Simulation summary

formula  case  functional  remark  result
hydroxylated m-HfO2(-111) with terminal and bridging OH coverages of 2.3 and 2.3 nm⁻²  C atom (in C4H11HfN2; bonded to 2 H, N and Hf) of the adsorbed product of the step O-Hf(NMe2)3* → O-Hf(NMe2)(NMeCH2)* + HNMe2 (earlier: Hf(NMe2)4 binds at O-H and loses NMe2 as HNMe2), 0.76 nm⁻² coverage  HSE06 ΔSCF on r2SCAN+rVV10 geometries  its lab check passed, but had no case like this; the product may have lower forms  core-level C 1s binding energy (from the vacuum level of the adsorbate-free surface, calibrated to one measured line) 288.66 eV
conversion of adsorbed CH2 and adsorbed oxygen into adsorbed CH and adsorbed OH on Cu(111)  -  r2SCAN+rVV10//rev-vdW-DF2  the same calculation in rev-vdW-DF2 missed its lab check  activation barrier from the separately adsorbed reactants 1.09 eV
the aqueous cleavage of the Si-O bond of Si(OH)F2-OSiH3 (a cluster model of SiO2) by HO2⁻ (keeping its O-O bond)  3 further explicit waters, etchant at 1 mol/L, associative path  PBE0-D3(BJ)/SMD//B3LYP-D4  this method missed its lab check  Gibbs energy barrier at 25 °C (largest rise from the reactants or any minimum reached first, even off the path) 83.7 kJ/mol; log10 of the Eyring rate per bond in s⁻¹ (25 °C, 1 mol/L of etchant) -1.9
Al-doped polar orthorhombic ZrO2 (Pca2₁) with Al on 6.25% of cation sites and charge-compensating vacancies on 1.56% of O sites  +1% biaxially strained (111) film, disorder represented by a single Zr30Al2O63 SQS, concerted polarization flip via Pbcm as the oxygens pass between cations from one side of their plane to the other  DFT-LDA  the same calculation in r2SCAN+rVV10 missed its lab check; real films switch at far lower fields  intrinsic coercive field from the path's steepest slope (forward) 16.7 MV/cm; intrinsic coercive field from the path's steepest slope (backward) 15.4 MV/cm